{"compound": "gas-phase reaction Zr(nPr)(NMe2)3 → ZrH(NMe2)3 + propene", "method": "CCSD(T)//PBE0-D3(BJ)", "remark": "not checked against measurements", "heat of reaction at 298 K (ΔH, negative if exothermic) [kJ mol⁻¹]": 104.7}
{"compound": "a-Al2O3 slab with 7.2 surface OH per nm²", "system": "reaction O-H* + MoCl5 → O-MoCl4* + HCl at a full inhibitor layer of 1,2,4-triazole (bound by triazole + OH* → C2H2N3* + H2O; 2.7 per nm²), less one molecule per cell,, surface cell area 1.11 nm², p = 10 Pa", "method": "transition-state theory on HSE06-D3(BJ)//r2SCAN+rVV10", "remark": "not checked against measurements; one patch of a glass that a learned potential made; the slab has a lower form; with estimated vibrations", "Arrhenius activation energy of the surface reaction starting from the adsorbed state at 400 °C [eV]": 0.56, "log10 of the first-order rate constant for reaction of the adsorbed species, in s⁻¹, at 400 °C": 9.0, "log10 of the backward rate constant (s⁻¹) at 400 °C": 6.6, "log10 γ (γ = reaction probability per collision) at 400 °C": 0.0}